Calculated properties

a regular Si-O bond near the interface of nitrided SiO2 on 4H-SiC(11-20), 0.7 Å into the amorphous SiO2 from interface 1, total charge 0, reaction: Si-O + HF → Si-F + H-O; DFT-HSE06 (remark: one path at one site in one model; an end point may not be fully relaxed; the path dips below its end; not checked against measurements); energy of the reaction-path end point relative to the neutral site and HF at infinite separation: 1.13 eV
an O vacancy near the interface of GeO2 on Ge(001), 0.6 Å into the amorphous GeO2 from interface 1, total charge 0, reaction: Ge-Ge + HF → Ge-F + H-Ge; r²SCAN+rVV10 (remark: one path at one site in one model; the bonds that change differ from those named; may include a change elsewhere in the stack; the products have a lower arrangement; not checked against measurements); energy of the reaction-path end point relative to the neutral site and HF at infinite separation: -1.27 eV
a regular Si-Si bond near the interface of SiO2 on Si0.75Ge0.25(001) strained to Si, 1.6 Å into the Si0.75Ge0.25 from interface 1, total charge 0, reaction: Si-Si + HF → Si-F + H-Si; r²SCAN+rVV10 (remark: one path at one site in one model; the products have a lower arrangement; not checked against measurements); energy of the reaction-path end point relative to the neutral site and HF at infinite separation: -0.18 eV